At the PBE level, Hf₄ReCu₃ (Im3̄m) shows a ΔHf of -0.19 eV/atom.

According to r2SCAN+U+rVV10, Sr₂CoO₂Br₂ (I4/mmm) has a ΔHf of -2.33 eV/atom.

According to r2SCAN+D3, SrZrTeSe₂ (Pnma) has a ΔHf of -1.73 eV/atom.

At the r2SCAN level, LaZnSbO (P4/nmm) shows a ΔHf of -1.95 eV/atom.

At the r2SCAN+rVV10 level, Tl₂Hf₃Se₄Br₆ (P3̄) shows a ΔHf of -1.43 eV/atom.

At the PBE level, SrZnSbF (P4/nmm) shows a ΔHf of -1.78 eV/atom.

According to PBE, TiP (P63/mmc) has a ΔHf of -1.22 eV/atom. As measured, TiP (P63/mmc) has a formation enthalpy of -1.47 eV/atom (hexagonal, 298 K).

According to PBE, VPd₂ (Immm) has a ΔHf of -0.28 eV/atom.

According to r2SCAN+rVV10, MgGaSbTe (R3m) has a ΔHf of -0.57 eV/atom.

At the PBE level, ThRu₂B₂ (Fddd) shows a ΔHf of -0.57 eV/atom.

According to r2SCAN, Mg₂IrAg (Fm3̄m) has a ΔHf of -0.29 eV/atom.

According to r2SCAN, CsBeAlP₂ (I4̄m2) has a ΔHf of -0.67 eV/atom.